SrGe₂I₆, neutral germanium-on-iodine antisite (next to 1 Ge and 2 Sr) in a sheet, 27-atom cell, from the pure elements by DFT (PBEsol) → formation energy 4.50 eV
Y₂AuZn₇ (C222), indium substitutional on zinc (site 2 of 5), 1 in 21 by r2SCAN meta-GGA → density of states within about 0.4 eV of the Fermi level 0.493 states/eV per atom